aminated m-HfO$_{2}$(001) with 3.8 bridging NH$_{2}$/nm² and 3.8 bridging OH/nm², surface Hf atom (bonded to 5 O and N, and to N of the adsorbate; 1.2 Å below the adsorbate-free surface's top heavy atom) beside intact adsorbed NH3, adsorbed at a surface density of 0.95 × 10¹⁴ per cm² / PBEsol ΔSCF on r2SCAN+rVV10 geometries (remark: its lab check passed, but had no case like this; the surface is metastable, as it has a lower form; less sure for a transition metal in a compound) / Hf 4f7/2 binding energy shift relative to the substrate peak -0.17 eV
one additional F atom incorporated in an amorphous Ir$_{45}$Ta$_{55}$ matrix, average over simulation cells / DFT-r2SCAN (remark: not checked against measurements; the search's rougher settings may have chosen the wrong site or path; an unconverged hop may be higher; a learned potential made the glass) / ΔZPE of the permeation activation energy, from gas-phase F$_{2}$ 0.02 eV
clean Ru(0001), band of the symmetric Ti-Cl stretch of Cl bonded to Ru and Ti (mixed with the Ru-Cl stretch of Cl bonded to Ru and Ti; one mode per cell) at the reacting site before the step TiCl3* → TiCl2* + Cl* (earlier: TiCl4 dissociates at its bond to Cl), lateral cell size 1.0 nm² / r2SCAN+rVV10 (remark: not checked against measurements) / I$_{IR}$ per cell (E ⊥ surface) 11 km/mol
wurtzite AlN in P6$_{3}$mc, zinc-vacancy pair (Zn$_{Al}$–V$_{N}$), total magnetic moment 0 μB for q = +2 and 1 μB for q = +1 / DFT-r2SCAN (remark: such energies were too low in their lab check) / E$_{em}$^vert (e⁻ capture, initial q = +2) 3.00 eV / optical ionization energy (vertical) for hole detrapping from charge +2 1.91 eV
ZrB2 in P6/mmm, Rh migration by the vacancy mechanism, on Zr's site, paired with a vacancy of Zr / DFT-r2SCAN / Bader charge of Rh in the lowest-energy configuration 0.07 e / local magnetic moment on Rh in the most stable configuration 0 μ_B / relaxation volume in the lowest-energy state -7.7 Å³ / shortest Rh–B interatomic distance in the most stable configuration 2.38 Å / shortest Rh–Zr interatomic distance in the most stable configuration 3.00 Å
MoSi2 in I4/mmm, F migration by the interstitial mechanism, at the highest saddle for diffusion within the (001) plane, F next to 2 Si and 1 Mo / DFT-r2SCAN / ħω of F (softer of two modes perpendicular to the path, fixed host) 45 meV / higher F vibrational frequency ħω normal to the jump path in a rigid host lattice 62 meV
amorphous mixed oxide of indium, gallium and zinc in the atomic proportions 1:4:1, O atom (bonded to 2 Ga at 1.83 to 1.88 Å), quenched structure 7, no defects / r2SCAN with semicore states (remark: such values missed their lab check; a learned potential made the glass) / ¹⁷O quadrupolar coupling constant C_Q 6.36 MHz
3C-SiC in F-43m, vacancy-hydrogen pair (V$_{C}$–H$_{i}$), 3C polytype, charge +3, nearly C3v symmetry, atom: the defect's H, with 2 Si as neighbours / RPBE at r2SCAN's lattice (remark: the H fills the vacancy) / Einstein frequency along the stiffest axis (all other atoms fixed) 740 1/cm
O-vacancy defect near the interface between SiO$_{2}$ and GaN(1-100), 0.7 Å into the amorphous SiO2 from interface 1, total charge 0, reaction: the O vacancy + H2 → 2 H on its cations / r2SCAN+rVV10 (remark: one path at one site in one model; an end point may not be fully relaxed; the path dips below its end; the end differs between HSE06 and r2SCAN; not checked against measurements) / energy change from the isolated neutral site and gaseous H$_{2}$ to the final state 1.16 eV
clean Co(0001), reaction ZnEt* → Zn* + Et* (further dissociation; following ZnEt2 → ZnEt* + Et*; the grafted Zn is bonded to three Co of the surface), 0.84 nm² slab cell / r2SCAN+rVV10 / transition-state Bader charge of the reacting Co atom 0.18 e / transition-state Bader charge of the reacting Zn atom 0.26 e / transition-state Bader charge of the reacting C atom -0.28 e
Ta2AlC in P63/mmc, B trapped at a vacancy of C, B next to 6 Ta, including the vacancy's formation, B taken from α-rhombohedral B, removed C referred to the pure element / r2SCAN+rVV10 on rescaled r2SCAN geometries (remark: not checked against measurements) / E$_{sol}$ (no ZPE) 0.12 eV
interstitial O near the interface of amorphous Al2O3 on amorphous In3GaZn2O8, 3.6 Å into the amorphous Al2O3 from interface 1, bonded to 1 Al + 1 In + 1 O at charge +1, bonded to 3 Al at charge -2 / TASK (remark: one site in one model; not converged with the cell's size; the same calculation in HSE06 missed its lab check) / Hubbard U of the defect level, U_eff, with q = -1 as the middle charge state 0.20 eV
bixbyite In$_{2}$O$_{3}$ in Ia-3, osmium on the indium site (Os$_{In}$), 6-fold O-coordinated In site, mean distance 2.19 Å, total magnetic moment 2 μB for q = +3 and 3 μB for q = +2, metastable configuration for q = +2 / DFT-r2SCAN (remark: this method missed its lab check) / triple donor level (3+/2+) above E$_{v}$ 0.48 eV / triple donor level (3+/2+) below E$_{c}$ 1.19 eV
fcc Cu Σ11 (113)[1-10] symmetric tilt grain boundary containing Fe solute, one segregated atom for every 0.85 nm² of boundary / DFT-r2SCAN (remark: not checked against measurements) / FS segregation energy with the solute in its most stable site on either fracture surface, substitutional site in bulk Cu as zero (negative = bound) -0.08 eV
alpha-quartz SiO$_{2}$, zirconium-zirconium pair (Zr$_{Si}$–Zr$_{Si}$), total magnetic moment 1 μB for q = +1 and 0 μB for q = 0 / DFT-HSE06 (remark: it has rearranged away from the named sites; the pair isn't bound at some charges; one vibration describes it poorly; from an extrapolated curve; such barriers missed their lab check, and real ones can be far lower) / classical hole capture barrier at charge 0 from the configuration coordinate diagram 0.24 eV / Marcus barrier for hole capture in charge state 0 0.19 eV
Co(iPr-dad)2 adsorbed on Si-terminated CoSi2(111) precovered with 16.1 Si per nm², 1.49 nm² cell, iPr-dad: 1,4-diisopropyl-1,4-diazabutadiene / rev-vdW-DF2 / net QTAIM charge on the adsorbate -0.17 e / adsorbate-induced work function change -1.46 eV / highest unscaled harmonic adsorbate frequency ω$_{max}$ 3106 1/cm
β-Si$_{3}$N$_{4}$(0001), surface coverage 6.0 NH$_{2}$ nm⁻² and 6.0 NH nm⁻², reaction N-H* + Ni(iPr-amd)2 → N-Ni(iPr-amd)* + HiPr-amd (first ligand exchange; iPr-amd = N,N'-diisopropylacetamidinato), 1.50 nm² slab cell / r2SCAN+rVV10 (remark: this method missed its lab check on barriers; a higher saddle may lie on the way; a spin crossing wasn't calculated) / E$_{a}$ from the adsorbed state 0.66 eV / ΔE$_{TS}$ with reactants at infinite separation as reference -0.41 eV / ΔE‡_rev (adsorbed products) 0.10 eV
substitutional silicon defect (Si_C) near the SiO$_{2}$-on-SiC interface (4H polytype, (11-20) plane), in 4H-SiC, 6.8 Å from interface 1, site coordinated by 4 Si / DFT-HSE06 (remark: one site in one model; one charge is only metastable; this method missed its lab check) / trap energy E$_{T}$ − E$_{V}$ for the +2/+1 transition, with E$_{V}$ of 4H-SiC -0.22 eV / E$_{CBM}$ − ε(+2/+1) in 4H-SiC 3.36 eV / (+2/+1) charge transition level above the VBM of amorphous SiO$_{2}$ 2.16 eV / E$_{CBM}$(a-SiO$_{2}$) − ε(+2/+1) 5.31 eV
homogeneous gas reaction in which Rh(CH$_{3}$)$_{2}$Cl and Al(CH$_{3}$)$_{3}$ swap ligands to yield Rh(CH$_{3}$)$_{3}$ and Al(CH$_{3}$)$_{2}$Cl / ωB97X-D3(BJ) / r_Rh–C (new bond in product 1) 1.97 Å / Mayer bond order (MBO) of the newly formed Rh–C bond in the first product 1.07 / Hirshfeld atomic charge of rhodium in product 1 0.37 e / newly formed Al–Cl bond distance in product 2 2.11 Å / Mayer bond order (MBO) of the newly formed Al–Cl bond in the second product 1.14 / q(Al) (Hirshfeld, second product) 0.58 e
Cl_O in a-InGaZnO$_{4}$, mean across sites / DFT-r2SCAN (remark: a learned potential made the glass; not checked against measurements; a lower hop is often missed; one hop doesn't show how mobile it is) / lowest single-jump migration energy of Cl (charge +1) 1.78 eV
N on Si's site with added H near the interface of pseudomorphic Si0.75Ge0.25 on Si(001), 0.3 Å into the Si0.75Ge0.25 from interface 1 / DFT-r2SCAN (remark: one site in one model; not checked against measurements) / energy released on binding a free H atom, with the defect in charge state +1 both before and after 2.32 eV / energy released on binding a free H atom, with the defect in charge state -1 both before and after 2.06 eV
intralayer interstitial N_i in unsupported monolayer InSe / DFT-HSE06 (remark: such sites, shapes and spins missed their lab check) / total spin magnetization for charge state +1 0.0 μ_B / d(N–Se) to the nearest neighbour at q = +1 1.87 Å / Bader charge of the N atom in charge state +1 -1.37 e / total spin magnetization for charge state 0 1 μ_B / d(N–In) to the nearest neighbour at q = 0 2.08 Å / Bader charge of the N atom in charge state 0 -1.10 e
amorphous Al2O3 on amorphous InGaZnO4, Al atom (bonded to 5 O at 1.78 to 1.93 Å; 4.7 Å from the defect's centre; 1.1 Å into the amorphous Al2O3 from the interface) at an O vacancy with added N (charge +5; 1.9 Å into the amorphous InGaZnO4 from the interface) in a stack / r2SCAN ΔSCF on HSE06 geometries (remark: atoms' shifts narrowly missed their lab check; one small model of the interface; includes a wider rearrangement of the stack; an unsure alignment; atoms move off their sites; the passivant doesn't stay bonded at the defect; the frozen core made Al's shifts 12% off in test molecules) / aluminum 2p binding energy minus its average over the interior of the amorphous Al$_{2}$O$_{3}$ lacking the defect 0.72 eV
hafnon (HfSiO$_{4}$), antimony on the hafnium site (Sb$_{Hf}$), charge 0, spin 1/2, about D2d symmetry, nucleus: Hf with 8 O at 2.11 to 2.27 Å, 3.63 Å from the atom with the most spin, mean of 4 alike / DFT-HSE06 (remark: this charge is never the stable one) / Voronoi spin population of the atom -0.001 electrons / atomic d spin population ρ$_{d}$ (PAW sphere) -0.002 electrons